Simulation summary

delafossite AgInO2 by BLYP => lowest q = 0 optical phonon frequency ν_opt (minus sign if imaginary) 81.64 cm-1
SrCa5O6 (No. 12) by HISS => calculated lowest direct band-gap energy E_dir 6.348 eV